First-principles data

HSE06 gives Sr2AgAuBi2 [P-4m2] a density of states within about 0.2 eV of the Fermi level of 0.021 states/eV per atom, a shear modulus (Hill average) of 18.58 GPa, a Young's modulus (Hill average) of 48.87 GPa, an elastic constant C11 of 68.32 GPa, an elastic constant C12 of 35.55 GPa and an elastic constant C13 of 28.73 GPa.
HSE06 gives Hf5Pb [Cmmm] a density of states within about 0.2 eV of the Fermi level of 0.543 states/eV per atom.
LDA (VWN) predicts that W₂CoAl₃ [R3̄m] has a density of states within about 0.2 eV of the Fermi level of 0.306 states/eV per atom.
r2SCAN+D3(BJ)-ATM+SOC predicts that Pt₃In [I4/mmm] (uniaxially strained by +2.4% along [110]) has a density of states within about 0.2 eV of the Fermi level of 0.766 states/eV per atom and a mean Fermi velocity of 3.165 10⁵ m/s.
HSE06 gives MoPt3 [P63/mmc] a density of states within about 0.2 eV of the Fermi level of 0.510 states/eV per atom.
GFN1-xTB (tight binding) predicts that SnGe₇C₂ [I4̄m2] (+1.5% strain along the [100] axis, no transverse cell relaxation) has a density of states within about 0.2 eV of the Fermi level of 0.204 states/eV per atom, an energy relative to the unstrained cell of 1.081 meV/atom and a uniaxial stress, positive in tension of 1.341 GPa.
SCAN+rVV10 gives CrV2MoN4 [P-3m1] (+1% biaxial strain in the (0001) plane) a density of states within about 0.2 eV of the Fermi level of 0.352 states/eV per atom, an energy relative to the unstrained cell of 4.097 meV/atom and a mean in-plane stress, positive in tension of 7.408 GPa.
SCAN+rVV10 gives SnPo [F4̄3m] a density of states within about 0.2 eV of the Fermi level of 0.402 states/eV per atom and a mean Fermi velocity of 5.177 10⁵ m/s.
rSCAN gives WPt4 [I4/m] a density of states within about 0.2 eV of the Fermi level of 0.801 states/eV per atom.
r2SCAN gives V2RhCo [P4/mmm] (on the lattice of V2RhPt) a density of states within about 0.2 eV of the Fermi level of 1.228 states/eV per atom and a mean Fermi velocity of 3.254 10⁵ m/s.
PBEsol gives Ti₂Cu₃Ag₃ [Pmm2] (under biaxial strain of +2.4% in the (001) plane, other dimensions fixed) a density of states within about 0.2 eV of the Fermi level of 0.726 states/eV per atom, an energy relative to the unstrained cell of 13.73 meV/atom and a mean in-plane stress, positive in tension of 6.753 GPa.
LAK gives MoTiCSi [R3m] (external pressure of 3 GPa) a density of states within about 0.2 eV of the Fermi level of 0.720 states/eV per atom and a mean Fermi velocity of 3.650 10⁵ m/s.